Simulation summary

Formula; Case; Method; Remark; Result
SiF₄* → SiF₃* + F* on C49 TiSi₂(021) (Si-terminated, a < c < b setting); -; harmonic transition-state theory on optB88-vdW//rev-vdW-DF2; "the same calculation in rev-vdW-DF2 missed its lab check on barriers; DFT didn't follow the whole path"; "log10 of the forward rate constant in s⁻¹ (200 °C) 7.0; log10 of the forward rate constant in s⁻¹ (300 °C) 7.8; log10 of the forward rate constant in s⁻¹ (400 °C) 8.3; log10 of the backward rate constant in s⁻¹ (300 °C, per site at unit coverages) 4.5; log10 of the reaction probability per collision from the gas (300 °C) -5.0"
reaction CH₃CH(CH₂)CH₃(a) → CH₃C(CH₂)CH₃(a) + H(a) on Al-terminated γ-TiAl(110); -; harmonic transition-state theory on RPBE//rev-vdW-DF2; -; "log10 of the forward rate constant in s⁻¹ (200 °C) 1.5; log10 of the forward rate constant in s⁻¹ (300 °C) 3.4; log10 of the forward rate constant in s⁻¹ (400 °C) 4.8; log10 of the backward rate constant in s⁻¹ (300 °C, per site at unit coverages) 1.8"
elementary step MoO₂Cl₂* + Si* ⟶ MoO₂Cl* + SiCl* on Si-precovered Mo(110) at 10.7 Si per nm²; 1.12 nm² surface supercell; harmonic transition-state theory on RPBE//rev-vdW-DF2; "an adsorbed state may be short-lived; the surface itself rearranges; may be too fast, as any rise to the separated fragments isn't counted"; "log10 of the forward rate constant in s⁻¹ (200 °C, per site at unit coverages) 4.2; log10 of the forward rate constant in s⁻¹ (300 °C, per site at unit coverages) 5.7; log10 of the forward rate constant in s⁻¹ (400 °C, per site at unit coverages) 6.8"
RuO(chd)* → RuO* + chd* on the Ru(10-15) surface; chd: 1,3-cyclohexadiene; harmonic transition-state theory on r2SCAN+rVV10//rev-vdW-DF2; the same calculation in rev-vdW-DF2 missed its lab check on barriers; "log10 of the forward rate constant in s⁻¹ (200 °C) 6.5; log10 of the forward rate constant in s⁻¹ (300 °C) 7.7; log10 of the forward rate constant in s⁻¹ (400 °C) 8.5; log10 of the backward rate constant in s⁻¹ (300 °C, per site at unit coverages) 3.7"
the reaction CH2* → CH* + H* on Mo/N-terminated β-Mo2N(001); -; harmonic transition-state theory on r2SCAN+rVV10//rev-vdW-DF2; the same calculation in rev-vdW-DF2 missed its lab check on barriers; "log10 of the forward rate constant in s⁻¹ (200 °C) 12.5; log10 of the forward rate constant in s⁻¹ (300 °C) 12.6; log10 of the forward rate constant in s⁻¹ (400 °C) 12.6; log10 of the backward rate constant in s⁻¹ (300 °C, per site at unit coverages) 6.9"
the reaction SiI2OC(CH3)(CHC(CH3)(O))* → SiIOC(CH3)(CHC(CH3)(O))* + I* on Si-terminated CoSi2(111); -; harmonic transition-state theory on r2SCAN+rVV10//rev-vdW-DF2; the same calculation in rev-vdW-DF2 missed its lab check on barriers; "log10 of the forward rate constant in s⁻¹ (200 °C) 12.2; log10 of the forward rate constant in s⁻¹ (300 °C) 12.2; log10 of the forward rate constant in s⁻¹ (400 °C) 12.2; log10 of the backward rate constant in s⁻¹ (300 °C, per site at unit coverages) 9.1"
the reaction chd* → cyclo[CH2CHCHCHCHCH]* + H* on Si-terminated Mo5Si3(110); chd: 1,3-cyclohexadiene; harmonic transition-state theory on r2SCAN+rVV10//rev-vdW-DF2; "the same calculation in rev-vdW-DF2 missed its lab check on barriers; the barrier may be too low, as DFT didn't follow the whole path"; "log10 of the forward rate constant in s⁻¹ (200 °C) 3.1; log10 of the forward rate constant in s⁻¹ (300 °C) 4.9; log10 of the forward rate constant in s⁻¹ (400 °C) 6.2; log10 of the backward rate constant in s⁻¹ (300 °C, per site at unit coverages) 5.6; log10 of the reaction probability per collision from the gas (300 °C) 0.0"
loss of one H atom from adsorbed BHI₂ to the Cu(111) surface, leaving BI₂* and H*; -; harmonic transition-state theory on rev-vdW-DF2; "this method missed its lab check on barriers; only an estimate, as no saddle converged"; "log10 of the forward rate constant in s⁻¹ (200 °C) 13.0; log10 of the forward rate constant in s⁻¹ (300 °C) 13.1; log10 of the forward rate constant in s⁻¹ (400 °C) 13.1; log10 of the backward rate constant in s⁻¹ (300 °C, per site at unit coverages) 7.9; log10 of the reaction probability per collision from the gas (300 °C) 0.0"
dissociation of adsorbed CH into C and H adatoms on Rh(111) with 4.0 preadsorbed C atoms per nm²; 1.01 nm² surface supercell; harmonic transition-state theory on RPBE//rev-vdW-DF2; -; "log10 of the forward rate constant in s⁻¹ (200 °C) -0.2; log10 of the forward rate constant in s⁻¹ (300 °C) 2.2; log10 of the forward rate constant in s⁻¹ (400 °C) 3.9; log10 of the backward rate constant in s⁻¹ (300 °C, per site at unit coverages) 8.4"
the reaction NH3* → NH2* + H* on Co/Si-terminated CoSi(100); -; harmonic transition-state theory on RPBE//rev-vdW-DF2; -; "log10 of the forward rate constant in s⁻¹ (200 °C) 0.0; log10 of the forward rate constant in s⁻¹ (300 °C) 2.2; log10 of the forward rate constant in s⁻¹ (400 °C) 3.7; log10 of the backward rate constant in s⁻¹ (300 °C, per site at unit coverages) 2.8; log10 of the reaction probability per collision from the gas (300 °C) -7.7"
breakdown of Al(C₂H₅)F already adsorbed on Al/Ni-terminated NiAl(110) into AlF* and C₂H₅*; -; harmonic transition-state theory on RPBE//rev-vdW-DF2; the saddle has no imaginary mode on a rigid slab; "log10 of the forward rate constant in s⁻¹ (200 °C) 1.6; log10 of the forward rate constant in s⁻¹ (300 °C) 3.5; log10 of the forward rate constant in s⁻¹ (400 °C) 4.8; log10 of the backward rate constant in s⁻¹ (300 °C, per site at unit coverages) 9.5"
N(CH₃)₂* + N₂H₄* -> HN(CH₃)₂* + NH₂NH* on Hf/N-terminated HfN (100); -; harmonic transition-state theory on r2SCAN+rVV10//rev-vdW-DF2; "the same calculation in rev-vdW-DF2 missed its lab check on barriers; the program warned about an electronic state; a lower minimum lies just before the saddle"; "log10 of the forward rate constant in s⁻¹ (200 °C, per site at unit coverages) 13.0; log10 of the forward rate constant in s⁻¹ (300 °C, per site at unit coverages) 13.1; log10 of the forward rate constant in s⁻¹ (400 °C, per site at unit coverages) 13.1"
elementary step Al(CH₃)₂ClI* + * → Al(CH₃)₂Cl* + I* on Al₃Ti(110) with Al termination; -; harmonic transition-state theory on rev-vdW-DF2; this method missed its lab check on barriers; "log10 of the forward rate constant in s⁻¹ (200 °C) 7.7; log10 of the forward rate constant in s⁻¹ (300 °C) 8.6; log10 of the forward rate constant in s⁻¹ (400 °C) 9.2"
reaction Ti(NH2)CpCl* → TiCp(NH)Cl* + H* on N/Ti-terminated TiN(100); -; harmonic transition-state theory on r2SCAN+rVV10//rev-vdW-DF2; the same calculation in rev-vdW-DF2 missed its lab check on barriers; "log10 of the forward rate constant in s⁻¹ (200 °C) 2.7; log10 of the forward rate constant in s⁻¹ (300 °C) 4.5; log10 of the forward rate constant in s⁻¹ (400 °C) 5.7; log10 of the backward rate constant in s⁻¹ (300 °C, per site at unit coverages) 6.2"
H loss from cyclo[CH₂CH₂CH₂CH₂CH₂CH₂CH₂CH]* to the surface, giving cyclo[CH₂CH₂CH₂CH₂CH₂CH₂CHCH]* + H*, on Ir(211); -; harmonic transition-state theory on optB88-vdW//rev-vdW-DF2; the same calculation in rev-vdW-DF2 missed its lab check on barriers; "log10 of the forward rate constant in s⁻¹ (200 °C) 9.8; log10 of the forward rate constant in s⁻¹ (300 °C) 10.4; log10 of the forward rate constant in s⁻¹ (400 °C) 10.9; log10 of the backward rate constant in s⁻¹ (300 °C, per site at unit coverages) 2.9"
the reaction CH3CH* → CH3* + CH* on Si-terminated hexagonal MoSi2(10-11); -; harmonic transition-state theory on r2SCAN+rVV10//rev-vdW-DF2; the same calculation in rev-vdW-DF2 missed its lab check on barriers; "log10 of the forward rate constant in s⁻¹ (200 °C) -6.6; log10 of the forward rate constant in s⁻¹ (300 °C) -3.1; log10 of the forward rate constant in s⁻¹ (400 °C) -0.7; log10 of the backward rate constant in s⁻¹ (300 °C, per site at unit coverages) -5.5"
the reaction (Cp)* → CHCHCHCHCH* on Ni(111); -; harmonic transition-state theory on RPBE//rev-vdW-DF2; -; "log10 of the forward rate constant in s⁻¹ (200 °C) 2.4; log10 of the forward rate constant in s⁻¹ (300 °C) 4.2; log10 of the forward rate constant in s⁻¹ (400 °C) 5.4; log10 of the backward rate constant in s⁻¹ (300 °C) 9.9"
reaction Ti(N(CH3)2)(Cp)* → Ti(Cp)* + N(CH3)2* on Si-terminated TiSi(210) (axes b < c < a); -; harmonic transition-state theory on optB88-vdW//rev-vdW-DF2; the same calculation in rev-vdW-DF2 missed its lab check on barriers; "log10 of the forward rate constant in s⁻¹ (200 °C) 3.0; log10 of the forward rate constant in s⁻¹ (300 °C) 4.9; log10 of the forward rate constant in s⁻¹ (400 °C) 6.3; log10 of the backward rate constant in s⁻¹ (300 °C, per site at unit coverages) 11.7"
elementary step CH₃F* + * → CH₃* + F* on NbSi₂(10-12) with Si termination; -; harmonic transition-state theory on r2SCAN+rVV10//rev-vdW-DF2; "the same calculation in rev-vdW-DF2 missed its lab check on barriers; a structure isn't fully relaxed"; "log10 of the forward rate constant in s⁻¹ (200 °C) 5.7; log10 of the forward rate constant in s⁻¹ (300 °C) 7.1; log10 of the forward rate constant in s⁻¹ (400 °C) 8.0; log10 of the backward rate constant in s⁻¹ (300 °C, per site at unit coverages) -13.6; log10 of the reaction probability per collision from the gas (300 °C) -5.4"
C₂H₂* dissociation to 2 CH* on the Al termination of Al₃Ta(110); -; harmonic transition-state theory on optB88-vdW//rev-vdW-DF2; the same calculation in rev-vdW-DF2 missed its lab check on barriers; "log10 of the forward rate constant in s⁻¹ (200 °C) 5.2; log10 of the forward rate constant in s⁻¹ (300 °C) 6.6; log10 of the forward rate constant in s⁻¹ (400 °C) 7.7; log10 of the backward rate constant in s⁻¹ (300 °C, per site at unit coverages) 6.3; log10 of the reaction probability per collision from the gas (300 °C) 0.0"
the reaction CHNH* → CH* + NH* on Al/Rh-terminated RhAl(110); -; harmonic transition-state theory on RPBE//rev-vdW-DF2; -; "log10 of the forward rate constant in s⁻¹ (200 °C) -2.3; log10 of the forward rate constant in s⁻¹ (300 °C) 0.4; log10 of the forward rate constant in s⁻¹ (400 °C) 2.3; log10 of the backward rate constant in s⁻¹ (300 °C, per site at unit coverages) 2.7"
breakdown of Al(C₂H₅)F₂ already adsorbed on Al/Co-terminated CoAl(110) into AlF₂* and C₂H₅*; -; harmonic transition-state theory on r2SCAN+rVV10//rev-vdW-DF2; "the same calculation in rev-vdW-DF2 missed its lab check on barriers; an earlier saddle may be higher; no saddle was found on the path; the slab's lower magnetic state isn't used"; "log10 of the forward rate constant in s⁻¹ (200 °C) 13.0; log10 of the forward rate constant in s⁻¹ (300 °C) 13.1; log10 of the forward rate constant in s⁻¹ (400 °C) 13.1; log10 of the backward rate constant in s⁻¹ (300 °C, per site at unit coverages) 9.0; log10 of the reaction probability per collision from the gas (300 °C) 0.0"
the reaction SiCl2F* → SiClF* + Cl* on Si-terminated TaSi2(10-12); -; harmonic transition-state theory on rev-vdW-DF2; this method missed its lab check on barriers; "log10 of the forward rate constant in s⁻¹ (200 °C) 10.9; log10 of the forward rate constant in s⁻¹ (300 °C) 11.2; log10 of the forward rate constant in s⁻¹ (400 °C) 11.4; log10 of the backward rate constant in s⁻¹ (300 °C, per site at unit coverages) 9.5"
reaction C2H2* → 2 CH* on Ni/Si-terminated NiSi(010) (axes b < a < c); -; harmonic transition-state theory on optB88-vdW//rev-vdW-DF2; "the same calculation in rev-vdW-DF2 missed its lab check on barriers; the barrier may be too low, as DFT didn't follow the whole path"; "log10 of the forward rate constant in s⁻¹ (200 °C) 1.2; log10 of the forward rate constant in s⁻¹ (300 °C) 3.3; log10 of the forward rate constant in s⁻¹ (400 °C) 4.7; log10 of the backward rate constant in s⁻¹ (300 °C, per site at unit coverages) 2.4; log10 of the reaction probability per collision from the gas (300 °C) 0.0"